Simulation summary

According to HSE06, AlAs4In3 in #25 has a theoretical band gap Eg of 0.91 eV.